compound  case  method  remark  ionization potential change ΔI compared with the bare slab (bulk valence band top to vacuum level, both faces averaged) [eV]
antipolar o-Hf0.5Zr0.5O2 (001) film (Pbca, freestanding, 6 cation layers thick)  indexed on a 10.0 × 5.2 × 5.1 Å cell, Hf and Zr in alternate planes, with 5 H2O taken up on each face per 53 Å² cell  r2SCAN+rVV10  not checked against measurements; the bare film is only metastable; some molecules are loosely bound and turn easily; sensitive to the arrangement of H  -0.78
free-standing (101) slab of polar orthorhombic (Pca21) HfO2 with 8 cation layers  polar axis c, 1×2 cell, with 3 × (OH⁻ added on the positive face and H⁺ added on the negative face) per 73 Å² cell  r2SCAN+rVV10  not checked against measurements; the bare film is only metastable; sensitive to the arrangement of H  -0.57